DFT results

Calculations on the (10$\bar{1}$0) surface of lanthanum copper germanide (LaCu$_{3}$Ge$_{2}$) [No. 194] (thickness t = 10.6 Å) with vdW-DF3-opt1 yield a DOS within ~0.2 eV of E$_{F}$ of 0.554 states/eV per atom.